Computed values

Crystal	Space group	System	Method	DOS near EF (about ±0.2 eV) [states/eV per atom]
(10-10) Pd6GeSi2 surface	P-62m, No. 189	film thickness 11.3 Å	DFT (r2SCAN)	0.253
(0001) Cu3Sn surface	P63/mmc, No. 194	film thickness 6.5 Å	DFT (PBE)	0.412